Calculated properties

K18Ni10Sn11O40 in P1 by r2SCAN+U -> max. atomic moment 1.71 μB
Fe2OsAl2 in I4/mmm by r²SCAN -> max. atomic moment 2.75 μB, μ_0M_s 0.00 T, absolute spin polarisation at the Fermi level 0.00 %, energy advantage of parallel spin alignment over the best alternative arrangement -19.5 meV per magnetic atom
Ca₂MnO₃ in P-3m1 by r²SCAN -> max. atomic moment 4.27 μB, μ_0M_s 0.00 T, energy advantage of parallel spin alignment over the best alternative arrangement -13 meV per magnetic atom
Co₈(HPO₂Cl)(H₂PO₂)₇Cl₈·8H₂O in P1 by r2SCAN+U+rVV10 -> max. atomic moment 2.62 μB, μ_0M_s 0.00 T, energy advantage of parallel spin alignment over the best alternative arrangement -3 meV per magnetic atom